According to PET-OMat-S (machine-learned potential), Ce2YCd9 (space group Immm, no. 71) has a bulk elastic modulus of 50 GPa.
According to PET-OMat-S (machine-learned potential), Ni3Cu3Al2 (space group P3m1, no. 156) has a bulk elastic modulus of 143 GPa.
According to Stillinger-Weber (force field), Hg3TeSe2 (space group Pm) has a bulk elastic modulus of 48 GPa.
At the PBEsol level, Ca2La2Pd2CuAg (space group Cm, no. 8) shows a bulk elastic modulus of 55 GPa.
According to PBEsol, ordered Mg0.5Zn0.25Cd0.25S0.75Se0.25 (space group P4/mmm, no. 123) has a bulk elastic modulus of 81 GPa.
At the SevenNet-0 (machine-learned potential) level, ordered Ta0.75Nb0.25Fe3 (space group Im-3m, no. 229) shows a bulk elastic modulus of 145 GPa.
According to PBEsol, ordered Mn4OsSi0.5Ge0.5 (space group C2/m, no. 12) (remark: doubtful: it relaxed to a cell whose proportions differ from the given one's by over 8%) has a bulk elastic modulus of 197 GPa.
At the EAM (force field) level, Ni5PdFe2 (space group I4/mmm) shows a bulk elastic modulus of 149 GPa.
At the PBEsol level, Na2ZnSnS4 (space group I-42m, no. 121) shows a bulk elastic modulus of 41 GPa.
According to PBEsol, ordered Ba3Sn0.5Ge0.5O (space group Fm-3m, no. 225) has a bulk elastic modulus of 41 GPa.
According to PET-OMat-S (machine-learned potential), MnCoFe6Ni16 (space group Cmmm, no. 65) has a bulk elastic modulus of 172 GPa.
At the PET-OMAD-S (machine-learned potential) level, IrPdGe2 (space group Pmn21) shows a bulk elastic modulus of 164 GPa.
At the HSE06 level, LaInZnTe3 (space group P2_1/m, no. 11) shows a bulk elastic modulus of 18 GPa.
According to PET-MAD-S 1.6 (machine-learned potential), AgHg2AlTe4 (space group I-42m) has a bulk elastic modulus of 43 GPa.
According to PET-OMat-S (machine-learned potential), Na2TlAs (space group P2_1/m, no. 11) has a bulk elastic modulus of 17 GPa.
At the PET-OMat-S (machine-learned potential) level, MgIn2Se2Te2 (space group C2, no. 5) shows a bulk elastic modulus of 24 GPa.
According to r2SCAN, Y3Zn2Ga (space group C2/m, no. 12) has a bulk elastic modulus of 68 GPa.
At the PBEsol level, TiNb2TaC4 (space group P4/mmm) shows a bulk elastic modulus of 317 GPa.
According to PBEsol, Zr6VSb2 (space group P-62m, no. 189) has a bulk elastic modulus of 116 GPa.
At the PET-MAD-S 1.6+D3(BJ) (machine-learned potential) level, RhSbS3 (space group P2_1/m, no. 11) shows a bulk elastic modulus of 47 GPa.
At the rVV10 level, RhTeBr (space group P21/m) shows a bulk elastic modulus of 39 GPa.
According to MACE-MPA-0 (machine-learned potential), ordered Ga0.75Al0.25Sb0.75As0.25 (space group Amm2, no. 38) has a bulk elastic modulus of 51 GPa.
At the PET-MAD-S 1.6 (machine-learned potential) level, Mg2Ti4CN (space group P-3m1) shows a bulk elastic modulus of 104 GPa.
At the SevenNet-l3i5 (machine-learned potential) level, KAgO2 (space group P2/m, no. 10) shows a bulk elastic modulus of 39 GPa.
According to PET-OMAD-S (machine-learned potential), ordered Hf0.25Zr0.75Si2 (space group Cm, no. 8) has a bulk elastic modulus of 128 GPa.
According to PET-OMat-S (machine-learned potential), Cu3Al2GaTe6 (space group P31m) has a bulk elastic modulus of 46 GPa.
At the HSE06 level, ordered Cs0.5Rb0.5BrF (space group Cmcm, no. 63) shows a bulk elastic modulus of 18 GPa.
According to SevenNet-0 (machine-learned potential), TiWNi2Si2 (space group P21/m) has a bulk elastic modulus of 204 GPa.
According to PBEsol, Hf5In (space group P4/mmm) has a bulk elastic modulus of 105 GPa.
At the PET-OMat-S (machine-learned potential) level, Rb2ZrSb2 (space group Ibam) shows a bulk elastic modulus of 15 GPa.
According to PBEsol, Mg4ScSe5 (space group I4/mmm, no. 139) has a bulk elastic modulus of 67 GPa.
According to HSEsol, Ba2SrMg3O6 (space group C2) has a bulk elastic modulus of 93 GPa.